First-principles data

HSE06 hybrid DFT gives tetragonal Li4BaN2 [I4_1/amd] a theoretical E_gap of 1.59 eV. r2SCAN meta-GGA gives triclinic Cm2SiO4(CO3) [P-1] a formation energy per atom of -2.97 eV atom⁻¹. r2SCAN meta-GGA predicts that orthorhombic Zr3PdPt2Zn2In [Amm2] has a NN Pd–Zn separation of 2.58 angstrom, a NN Pd–In separation of 2.68 angstrom, a NN Pt–Zn separation of 2.69 angstrom, a NN Zr–Pd separation of 2.75 angstrom and a NN Zr–Pt separation of 2.75 angstrom. r2SCAN meta-GGA gives monoclinic HfTi2Ni4As4 [Pm] a N(E_F) including spin-orbit coupling of 0.20 per eV per atom.